Calculated properties

the exit-channel complex of the gas-phase protolysis ReF₆ + (CH₃)₂NNH₂ ⟶ Re(CH₃N(CH₃)NH)F₅ + HF (calculated as a doublet) was studied in ωB97X-D3(BJ), where its H–F distance (bond formed in the reaction) equals 0.95 angstrom and its Mayer bond order of the new H–F bond made by the reaction equals 0.89.